- pristine Mo(110), reaction [C2H5O]* + Hf(NMe2)4 → NMe2* + [C2H5O]Hf(NMe2)3 (Hf(NMe2)4 = tetrakis(dimethylamido)hafnium) at a full inhibitor layer of ethanol (bound by EtOH → C2H5O* + ½ H2; 5.9 per nm²), lateral cell area: 1.54 nm²: rev-vdW-DF2//r2SCAN+rVV10 (remark: not checked against measurements; an unconfirmed saddle) transition-state level, with the zero of energy at the separated reactants 1.98 eV, activation barrier from the adsorbed state 2.54 eV
- fluorinated silica glass (SiOF) at 7 at.% F (simulated as Si₃₆F₈O₆₈), reaction Si-F + H2 → Si-H + HF of one molecule with one Si-F bond, one 1.58 Å bond taken as typical, bond lengths at the attacked Si: 1.58 Å to F and 1.61, 1.61, 1.61 Å to O, outgoing F attached to 1 Si: PBE0-D3(BJ) on r2SCAN+rVV10 geometries (remark: barely checked against measurements; the glass is a bond-switching model; probably about 0.2 eV too low, to judge by coupled cluster on molecules) transition-state energy relative to the gas-phase molecule and pristine glass 2.58 eV, transition-state energy above the molecule's lowest state beside the bond 2.71 eV
- amorphous Al₂O₃ surface with an OH density of 7.2 nm⁻², reaction [C3H7O]* + MoO2Cl2 → Cl* + [C3H7O]MoO2Cl at a full inhibitor layer of isopropanol (bound by iPrOH + OH* → C3H7O* + H2O; 3.6 per nm²), less one molecule per cell,, lateral cell area: 1.11 nm²: HSE06-D3(BJ)//r2SCAN+rVV10 (remark: not checked against measurements; an unconfirmed saddle; one patch of a glass that a learned potential made; the slab has a lower form) transition-state level, with the zero of energy at the separated reactants -0.42 eV, activation barrier from the adsorbed state 0.91 eV
- amorphous SiO₂ surface with an OH density of 4.1 nm⁻², reaction O-H* + RuO4 → O-RuO3(OH)* at a full inhibitor layer of trimethoxy(propyl)silane (bound by Si(nPr)(OMe)3 + H* → SiC5H13O2* + CH4O; 2.8 per nm²), lateral cell area: 1.45 nm²: r2SCAN+rVV10 (remark: not checked against measurements; an unconfirmed saddle; one patch of a glass that a learned potential made; the slab has a lower form) transition-state level, with the zero of energy at the separated reactants 1.43 eV, activation barrier from the adsorbed state 1.81 eV, transition-state energy difference between the inhibited and uninhibited surfaces (inhibited − uninhibited, each at its best site) 0.79 eV
- amorphous Si3N4 with 4.3 NH2 and 4.3 NH per nm², reaction [C2H3O2]* + MoO2(acac)2 → acac* + [C2H3O2]MoO2(acac) (MoO2(acac)2 = bis(acetylacetonato)dioxomolybdenum) at a full inhibitor layer of acetic acid (bound by AcOH + NH2* → C2H3O2* + NH3; 4.3 per nm²), 1.16 nm² cell: r2SCAN+rVV10 (remark: not checked against measurements; a higher saddle may lie on the way; from a constrained structure, not a true saddle; its edge-sharing tetrahedra may be unusually reactive; one patch of a glass that a learned potential made; the slab has a lower form) transition-state level, with the zero of energy at the separated reactants 2.00 eV, activation barrier from the adsorbed state 3.04 eV
- pristine W(110), reaction [C5H4N]* + Mo(NtBu)2(NMe2)2 → NMe2* + [C5H4N]Mo(NtBu)2(NMe2)* (Mo(NtBu)2(NMe2)2 = bis(tert-butylimido)bis(dimethylamido)molybdenum) at a full inhibitor layer of pyridine (bound by pyridine → C5H4N* + ½ H2; 4.7 per nm²), lateral cell area: 1.48 nm²: r2SCAN+rVV10 (remark: not checked against measurements; from a constrained structure, not a true saddle) transition-state level, with the zero of energy at the separated reactants 4.43 eV, activation barrier from the adsorbed state 5.17 eV
- a-SiCN:H with 39 at.% H (modeled as Si₃₆N₂₂C₂₈H₅₄), reaction Si-CH3 + HF → Si-F + CH4 of one molecule with one Si-CH3 bond, attack on Si bonded to 2 N and 2 C, cleaving one 1.87 Å bond to C that carries 3 H and 1 Si, at 110°, 111° and 113° to that bond, site chosen for low TS energy: r2SCAN+rVV10 (remark: barely checked against measurements; the glass is a bond-switching model; other bonds change too; probably about 0.2 eV too low, to judge by coupled cluster on molecules) transition-state energy relative to the gas-phase molecule and pristine glass 1.01 eV, transition-state energy above the molecule's lowest state beside the bond 1.79 eV
- amorphous SiBCN with 8% H (modelled as Si28B24N54C8H10), reaction B-C + NH3 → B-NH2 + H-C of one molecule with one B-C bond, at one 1.62 Å bond picked as typical, with the attacked B bonded to 2 N and 1 C, and the leaving C to 3 B and 1 Si at angles of 104°, 113° and 133° to the bond: r2SCAN on r2SCAN+rVV10 geometries (remark: barely checked against measurements; the glass is a bond-switching model; this glass's gap and easiest reactions may be those of defects; probably about 0.2 eV too low, to judge by coupled cluster on molecules) transition-state energy relative to the gas-phase molecule and pristine glass 2.32 eV
- amorphous MoO3 with 4.1 OH per nm² (a model of molybdenum's native oxide), reaction [C4H9O3P]H* + MoO2Cl2 → [C4H9O3P]MoO2Cl* + HCl at a full inhibitor layer of butylphosphonic acid (bound by BuPO3H2 + OH* → PC4H10O3* + H2O; 3.4 per nm²), 1.46 nm² cell: HSE06-D3(BJ)//r2SCAN+rVV10 (remark: not checked against measurements; from a constrained structure, not a true saddle; one patch of a glass that a learned potential made) transition-state level, with the zero of energy at the separated reactants -0.33 eV, activation barrier from the adsorbed state 0.38 eV
- pristine Ru(0001), reaction Ru(tmm)(CO)3 → Ru(tmm)(CO)2* + CO* (Ru(tmm)(CO)3 = tricarbonyl(trimethylenemethane)ruthenium) at a full inhibitor layer of pentanenitrile (bound by BuCN → C5H8N* + ½ H2; 2.5 per nm²), less one molecule per cell,, lateral cell area: 1.57 nm²: rev-vdW-DF2//r2SCAN+rVV10 (remark: not checked against measurements; a higher saddle may lie on the way; an unconfirmed saddle; the inhibitors move aside, over an unknown barrier) transition-state level, with the zero of energy at the separated reactants -2.60 eV, activation barrier from the adsorbed state 0.22 eV, transition-state energy difference between the inhibited and uninhibited surfaces (inhibited − uninhibited, each at its best site) 0.74 eV
- amorphous HfO₂ surface with an OH density of 6.7 nm⁻², reaction [C5H9O2]* + Hf(NMe2)4 → NMe2* + [C5H9O2]Hf(NMe2)3* (Hf(NMe2)4 = tetrakis(dimethylamido)hafnium) at a full inhibitor layer of pivalic acid (bound by tBuCOOH + OH* → C5H9O2* + H2O; 3.3 per nm²), less one molecule per cell,, lateral cell area: 1.19 nm²: ωB97M-V//r2SCAN+rVV10 (remark: not checked against measurements; from a constrained structure, not a true saddle; one patch of a glass that a learned potential made) transition-state level, with the zero of energy at the separated reactants -0.52 eV, activation barrier from the adsorbed state 0.66 eV
- amorphous Ta₂O₅ surface with an OH density of 4.7 nm⁻², reaction [C2H3O2]* + MoCl5 → Cl* + [C2H3O2]MoCl4* at a full inhibitor layer of acetic acid (bound by AcOH + OH* → C2H3O2* + H2O; 3.9 per nm²), less one molecule per cell,, lateral cell area: 1.27 nm²: HSE06-D3(BJ)//r2SCAN+rVV10 (remark: not checked against measurements; a higher saddle may lie on the way; an unconfirmed saddle; one patch of a glass that a learned potential made; other bonds change too; the slab has a lower form) transition-state level, with the zero of energy at the separated reactants -1.33 eV, activation barrier from the adsorbed state 0.48 eV
- bare TiN(100) slab, reaction Ru(EtCp)2 → C14H17Ru* + H* (by C-H scission, on the surface's metal atoms; Ru(EtCp)2 = bis(ethylcyclopentadienyl)ruthenium) at a full inhibitor layer of 3-hexyne (bound by hexyne → C6H9* + ½ H2; 2.8 per nm²), less one molecule per cell,, lateral cell area: 1.78 nm²: r2SCAN+rVV10 (remark: not checked against measurements; its electronic state is in doubt) transition-state level, with the zero of energy at the separated reactants 0.81 eV, activation barrier from the adsorbed state 1.86 eV, transition-state energy difference between the inhibited and uninhibited surfaces (inhibited − uninhibited, each at its best site) 0.48 eV
- pristine Co(0001), reaction HfCl4 → HfCl4* (between the inhibitors) at a full inhibitor layer of (dimethylamino)trimethylsilane (bound by SiMe3(NMe2) → SiC5H14N* + ½ H2; 2.0 per nm²), lateral cell area: 1.47 nm²: optB88-vdW//r2SCAN+rVV10 (remark: not checked against measurements; the inhibitors move aside, over an unknown barrier; the top may be a constrained point on the way into the layer) transition-state level, with the zero of energy at the separated reactants -0.71 eV, activation barrier from the adsorbed state 0.07 eV
- bare Cu(111), reaction [C6H5N]H* + SiH3(NiPr2) → [C6H5N]SiH3* + HNiPr2 (SiH3(NiPr2) = (diisopropylamino)silane) at a full inhibitor layer of aniline (bound by aniline → C6H6N* + ½ H2; 5.4 per nm²), 1.48 nm² cell: r2SCAN+rVV10 (remark: not checked against measurements; from a constrained structure, not a true saddle) transition-state level, with the zero of energy at the separated reactants 5.91 eV, activation barrier from the adsorbed state 6.33 eV
- GaN(0001) with OH (θ = 0.75) and H₂O (θ = 0.25) coadsorbed on separate surface Ga atoms, etch step *Ga + *OH + HF(g) + H2O(g) → *Ga-F + H2O(g) + H2O(g) (HF turning OH into H2O, with H2O as the proton's relay), lateral cell area of 1.05 nm²: rev-vdW-DF2//r2SCAN+rVV10 (remark: not checked against measurements; a barrierless path may exist; a lower path may exist; the polar slab has an unscreened field; the surface is metastable, as it has a lower form) relative energy of the transition state, with the separated reactants as zero -0.86 eV, energy barrier of the back reaction from an intermediate 0.46 eV